Compound; Space group; Method; Energy separation ΔE to the next valence band [eV]
RbDy2CuSeS3; Cmcm, No. 63; r²SCAN; 0.13
K2PbSnO4; Pmn21, No. 31; r²SCAN; 0.00
AgCoS2; R-3m, No. 166; r²SCAN; 0.00
ordered GeBr1.5Cl0.5; C2/m, No. 12; r2SCAN+rVV10; 0.25
CsRbCl2F2; I4mm; r²SCAN; 0.00
parahopeite (Zn3(PO4)2·4H2O); -; r²SCAN; 0.00
Rb2HgZn2Se4; C2/m, No. 12; r2SCAN+rVV10; 0.78
Cs4ZnH6; Cm, No. 8; r2SCAN+rVV10; 0.18
AgBi2O3F; P21/m, No. 11; r2SCAN+rVV10; 0.91
K2BiInO4; P2/m, No. 10; r²SCAN; 1.48
Li2B10H10; P6422; r²SCAN; 0.00
As2O2Cl6; P21/c, No. 14; r2SCAN+rVV10; 0.00
MgB3O3(OH)5·5H2O; P-1, No. 2; r2SCAN+rVV10; 0.01
RbPbBiO3; P21/m, No. 11; r²SCAN; 0.48
Ca2PbUO6; R3, No. 146; r²SCAN; 0.80
K2SrCdBiSb; Pmc21, No. 26; r2SCAN+rVV10; 0.00